Calculated properties

| Compound | Case | Method | Remark | Result |
|---|---|---|---|---|
| *SiClCH3 → *SiCH3 + *Cl over Mo(110) | - | harmonic transition-state theory on RPBE//rev-vdW-DF2 | the saddle is mainly another motion than the bond's breaking | base-10 logarithm of the forward reaction rate constant in s⁻¹ at 200 °C 10.9; base-10 logarithm of the forward reaction rate constant in s⁻¹ at 300 °C 11.2; base-10 logarithm of the forward reaction rate constant in s⁻¹ at 400 °C 11.4; log10(k_rev/s⁻¹) at 300 °C, per site at unit coverages -2.7 |
| zinc-blende ZnSe | interstitial P atom | r2SCAN | the spin is unsure; a lower state may be missing | N_unpaired (q = +3) 0.0; N_unpaired (q = +2) 1; N_unpaired (q = +1) 0.0; N_unpaired (q = 0) 1; N_unpaired (q = -1) 0.0; μ_P in the PAW sphere at defect charge state q = +2 0.22 Bohr magnetons |
| non-crystalline Si3N4 with 4.3 surface NH2 and 4.3 surface NH per square nanometer | inhibitor layer of CF3C2H4SH (bound by CF3C2H4SH + NH2* → C3H4SF3* + NH3), slab cell with a surface area of 1.16 nm² | HSE06-D3(BJ)//r2SCAN+rVV10 | r2SCAN+rVV10 missed its lab check on layers' densities and losses; one patch of a glass that a learned potential made; the slab has a lower form; this layer may not form | number of molecules per unit area at saturation (until sites run out or further molecules gain over 0.6 eV less than the first) 3.4 molecules per nm² |
| reaction in which H2PO4⁻ helps water split the Si–N bond of the silicon nitride model fragment Si(NHSiH3)2(NH2)-NH2 in an aqueous medium | extra explicit waters: 3, etchant: 1 M, mechanism: associative | ωB97M-V/C-PCM//B3LYP-D4 | this method missed its lab check; the change with temperature is unreliable; ωB97M-V's Si-N barriers are far below those from measured etch rates | log10(k_Eyring/s⁻¹) per bond at 80 °C with 1 mol/L etchant 4.5; log10(k_Eyring/s⁻¹) per bond at 160 °C with 1 mol/L etchant 4.2 |
| Si2N2O with an amorphous structure | one Kr atom, most favorable site in one cell, center to nearest glass atom 2.68 Å before insertion, shortest contact after insertion 2.81 Å for Kr–N | r2SCAN on r2SCAN+rVV10 geometries | not checked against measurements; a learned potential made the glass; bonds of the glass change; counted from a lower form of the glass | incorporation energy E_inc (free-gas reference, negative means bound) 0.98 eV |
| fourth intermediate in the aqueous cleavage of the Si-N bond of Si(NH2)2F-NHSiH3 (a cluster model of silicon nitride) by H3PO4 | 3 further explicit waters, etchant at 1 mol/L, associative path; at this point: adduct | B3LYP-D4/C-PCM | - | length of the Si–N bond to the leaving group 1.949 Å |
| elementary step cyclo[CCH(O)CH2CH2CCHCH2CH2]* + O* -> cyclo[CCH(O)CH2CH2CCHCH2CH]* + OH* on the Rh(211) surface | - | optB88-vdW//rev-vdW-DF2 | not checked against measurements | energy change of the surface reaction, each species adsorbed on its own -0.62 eV |
| interstitial H in a-InGaZnO4 at a reduced density of 4.75 g/cm³ | 168-atom supercell, sample 1, EF at the CBM, referenced to ½H2 | DD-PBE0 | a learned potential made the glass; the activation energy is too high, to judge by measurements | sum of the lowest formation energy and the long-range migration barrier, charge +1 1.11 eV |
| Ni single atom + 2 V_S (adjacent, both top layer) in free-standing 1H-MoS2 monolayer | - | HSE06+rVV10 on r2SCAN+rVV10 geometries | the same calculation in r2SCAN+rVV10 missed its lab check | adsorption energy at the most stable site, relative to the isolated atom (positive = bound) 3.47 eV; energy of the most strongly bound site measured from the adatom state on the pristine sheet -1.16 eV |
| alpha-cristobalite SiO2 (101) surface, single silanol coverage 4.9 /nm² | reaction O-SiMe3* + NH2 → O-SiMe2(CH2)* + NH3 (hydrogen abstraction by a radical; following O-H* + SiMe3(NMe2) → O-SiMe3* + HNMe2; the grafted Si is bonded to one O of the surface), lateral cell area of 1.63 nm² | transition-state theory on RPBE//r2SCAN+rVV10 | not checked against measurements; depends on whether the radical takes a hydrogen bond | log rate (base 10, s⁻¹ per free site) with the gas at 1 Torr as the initial state, at 100 °C 0.1; log rate (base 10, s⁻¹ per free site) with the gas at 1 Torr as the initial state, at 200 °C 0.8; log rate (base 10, s⁻¹ per free site) with the gas at 1 Torr as the initial state, at 300 °C 1.2; log rate (base 10, s⁻¹ per free site) with the gas at 1 Torr as the initial state, at 400 °C 1.6 |
| sublimation reaction 2 SnCl2(s) → Sn2Cl4(g) | chain structure, space group Pnma, 4 formula units per primitive cell | r2SCAN-D4//rev-vdW-DF2 | the same calculation in rev-vdW-DF2 missed its lab check on differences between like compounds | vibrationless sublimation energy Δ_subE at 0 K 137.3 kJ/mol; heat of sublimation at 298 K 132.9 kJ/mol |
| an isolated pair of neutral K and Hg atoms | lowest electronic state found, relative to the separate atoms | scalar-relativistic Hartree-Fock | not checked against measurements | interatomic potential energy U(r) at r = 1.3 Å 55.00 eV; interatomic potential energy U(r) at r = 1.4 Å 38.83 eV; interatomic potential energy U(r) at r = 1.5 Å 27.83 eV; interatomic potential energy U(r) at r = 1.6 Å 20.26 eV; interatomic potential energy U(r) at r = 1.8 Å 11.22 eV; interatomic potential energy U(r) at r = 2 Å 6.475 eV |